Relaxed structures from a DFT study of these cases:
- interstitial B in NbSi2 (P6222)
- off-center B on Nb's site in NbSi2 (P6222)
- B on Si's site in NbSi2 (P6222)
- interstitial B next to a vacancy of Nb in NbSi2 (P6222)

They can include metastable forms and reference structures, such as a clean host or a free molecule. Learned potentials proposed many of the starting structures, and made any amorphous part.

A periodic cell (BNb80Si162), relaxed in r2SCAN:
243
Lattice="14.3803 0 0 -7.1902 12.4537 0 0 0 19.755" pbc="T T T"
Si 10.728 0.619 1.091
Si 1.076 0.679 1.081
Si 5.933 0.662 1.1
Nb 3.605 2.077 1.102
Nb 8.375 2.069 1.11
Si 1.24 3.464 1.104
Si 6.051 3.49 1.097
Si 3.525 4.799 1.097
Si 8.351 4.803 1.094
Nb -3.565 6.203 1.103
Nb 1.209 6.231 1.097
Nb 5.993 6.226 1.099
Si 3.652 7.644 1.099
Si 8.461 7.641 1.101
Si -1.139 7.651 1.101
Si -3.658 8.956 1.103
Si 1.148 8.96 1.099
Si 5.938 8.979 1.106
Nb -5.996 10.391 1.098
Nb -1.201 10.377 1.098
Nb 3.593 10.375 1.095
Si -3.557 11.805 1.093
Si 1.259 11.795 1.102
Si 6.067 11.859 1.131
Si 10.805 3.173 1.302
Si -1.141 4.971 1.272
Si -0.07 1.411 3.222
Nb 2.38 0.015 3.283
Si 4.793 1.32 3.294
Si 9.582 1.292 3.312
Si 12.118 2.68 3.286
Si 2.396 2.831 3.291
Si 7.192 2.834 3.298
Nb 0.024 4.14 3.344
Nb 9.589 4.144 3.313
Nb 4.8 4.153 3.289
Si -2.415 5.485 3.331
Si 2.401 5.462 3.29
Si 7.198 5.461 3.291
Si 0.008 6.993 3.308
Si 4.796 6.98 3.293
Si 9.592 6.98 3.295
Nb -2.401 8.303 3.294
Nb 2.395 8.3 3.296
Nb 7.195 8.293 3.294
Si -4.797 9.624 3.299
Si -0.004 9.624 3.294
Si 4.795 9.619 3.295
Si -2.408 11.145 3.29
Si 2.392 11.123 3.294
Si 7.187 11.121 3.305
Nb -0.005 12.449 3.296
Nb 4.784 12.433 3.329
Si 3.644 0.659 5.484
Si 8.438 0.654 5.495
Si 13.261 0.655 5.488
Nb 1.201 2.07 5.488
Nb 5.99 2.073 5.49
Nb 10.787 2.072 5.487
Si -1.263 3.493 5.505
Si 3.543 3.49 5.485
Si 8.329 3.484 5.496
Si 1.267 4.807 5.501
Si 6.051 4.809 5.488
Si 10.851 4.788 5.503
Nb -1.197 6.225 5.496
Nb 3.598 6.227 5.489
Nb 8.396 6.218 5.486
Si -3.653 7.645 5.491
Si 1.147 7.643 5.497
Si 5.935 7.642 5.488
Si -1.141 8.959 5.491
Si 3.652 8.958 5.492
Si 8.446 8.957 5.488
Nb -3.599 10.379 5.487
Nb 1.195 10.373 5.492
Nb 5.989 10.375 5.496
Si -6.054 11.802 5.485
Si -1.26 11.792 5.49
Si 3.534 11.791 5.497
Si 1.141 0.658 7.685
Si 5.933 0.656 7.685
Si 10.729 0.659 7.682
Nb -1.197 2.073 7.694
Nb 3.596 2.074 7.684
Nb 8.387 2.073 7.687
Si 1.257 3.485 7.682
Si 6.05 3.491 7.683
Si 10.842 3.484 7.69
Si -1.252 4.807 7.688
Si 3.538 4.806 7.683
Si 8.333 4.807 7.684
Nb -3.594 6.225 7.681
Nb 1.198 6.225 7.686
Nb 5.992 6.225 7.684
Si -1.143 7.646 7.686
Si 3.652 7.641 7.685
Si 8.445 7.64 7.682
Si -3.652 8.962 7.684
Si 1.141 8.96 7.687
Si 5.935 8.956 7.685
Nb -1.198 10.376 7.685
Nb 3.596 10.375 7.686
Nb 8.388 10.375 7.68
Si -3.539 11.795 7.682
Si 1.256 11.793 7.686
Si 6.048 11.797 7.682
Nb 2.398 -0.001 9.878
Nb 7.19 -0.001 9.879
Si 0.003 1.314 9.879
Si 4.794 1.317 9.878
Si 9.587 1.314 9.878
Si 2.399 2.833 9.877
Si 7.19 2.834 9.878
Si 11.983 2.832 9.878
Nb 0.003 4.15 9.877
Nb 4.794 4.15 9.878
Nb 9.586 4.15 9.878
Si -2.396 5.469 9.876
Si 2.399 5.467 9.878
Si 7.19 5.466 9.877
Si 0 6.986 9.879
Si 4.793 6.984 9.878
Si 9.589 6.985 9.875
Nb -2.397 8.304 9.878
Nb 2.397 8.302 9.88
Nb 7.191 8.301 9.878
Si -4.793 9.62 9.876
Si 0.001 9.62 9.879
Si 4.795 9.618 9.879
Si -2.397 11.137 9.877
Si 2.397 11.135 9.88
Si 7.19 11.134 9.876
Nb 4.794 12.451 9.878
Si 3.653 0.658 12.072
Si 8.446 0.659 12.074
Si 13.239 0.656 12.071
Nb 1.2 2.075 12.072
Nb 5.993 2.075 12.072
Nb 10.785 2.074 12.07
Si -1.254 3.489 12.065
Si 3.538 3.494 12.073
Si 8.332 3.491 12.071
Si 1.257 4.811 12.073
Si 6.049 4.809 12.072
Si 10.841 4.813 12.068
Nb -1.198 6.228 12.069
Nb 3.595 6.228 12.074
Nb 8.388 6.229 12.068
Si -3.652 7.645 12.071
Si 1.141 7.644 12.074
Si 5.933 7.645 12.072
Si -1.141 8.963 12.073
Si 3.653 8.962 12.074
Si 8.446 8.965 12.07
Nb -3.595 10.378 12.071
Nb 1.198 10.378 12.075
Nb 5.992 10.378 12.072
Si -6.049 11.795 12.072
Si -1.255 11.796 12.074
Si 3.538 11.794 12.074
Si 10.851 3.494 14.248
Si -1.249 4.802 14.244
Si 1.142 0.662 14.265
Si 5.937 0.659 14.268
Si 10.731 0.657 14.269
Nb -1.195 2.077 14.261
Nb 3.597 2.075 14.266
Nb 8.393 2.078 14.271
Si 1.26 3.491 14.265
Si 6.047 3.492 14.266
Si 3.537 4.812 14.269
Si 8.318 4.817 14.253
Nb 1.198 6.227 14.269
Nb 5.988 6.228 14.265
Nb 10.782 6.227 14.266
Si -1.138 7.645 14.264
Si 3.652 7.646 14.269
Si 8.436 7.648 14.257
Si -3.653 8.963 14.264
Si 1.142 8.962 14.269
Si 5.931 8.965 14.267
Nb -5.992 10.38 14.269
Nb -1.198 10.378 14.269
Nb 3.596 10.381 14.269
Si -3.533 11.793 14.264
Si 1.259 11.796 14.27
Si 6.048 11.796 14.265
Si 11.982 2.836 16.443
Nb 9.572 4.138 16.418
Nb 0.001 4.16 16.448
Si -2.365 5.473 16.42
Si 9.571 7.013 16.44
Nb 7.193 0.006 16.465
Si 0 1.292 16.458
Si 4.795 1.32 16.461
Si 9.596 1.316 16.467
Si 2.4 2.837 16.454
Si 7.185 2.833 16.46
Nb 4.795 4.153 16.464
Si 2.397 5.472 16.465
Si 7.189 5.465 16.458
Si -0.004 6.987 16.468
Si 4.796 6.987 16.463
Nb -2.394 8.303 16.459
Nb 2.395 8.301 16.464
Nb 7.188 8.314 16.46
Si -4.791 9.629 16.461
Si 0.001 9.621 16.464
Si 4.794 9.628 16.468
Si -2.394 11.14 16.464
Si 2.396 11.135 16.465
Si 7.185 11.143 16.466
Nb -4.79 12.452 16.453
Nb 4.795 12.452 16.465
Si 10.693 5.058 18.463
Nb 1.226 2.068 18.633
Nb 10.816 2.093 18.646
Si -1.09 3.194 18.59
Si 3.657 0.656 18.657
Si 8.458 0.663 18.662
Si 13.197 0.726 18.732
Nb 5.994 2.077 18.656
Si 3.544 3.495 18.662
Si 8.339 3.493 18.656
Si 1.255 4.795 18.663
Si 6.049 4.812 18.658
Nb -1.221 6.208 18.656
Nb 3.6 6.229 18.658
Nb 8.373 6.243 18.651
Si 1.131 7.632 18.655
Si -3.655 7.671 18.655
Si 5.93 7.658 18.66
Si -1.139 8.951 18.656
Si 3.647 8.962 18.659
Si 8.435 8.975 18.653
Nb -3.592 10.376 18.659
Nb 1.198 10.377 18.663
Nb 5.985 10.401 18.671
Si -6.032 11.793 18.652
Si -1.252 11.795 18.659
Si 3.541 11.804 18.652
B 11.936 4.161 19.732
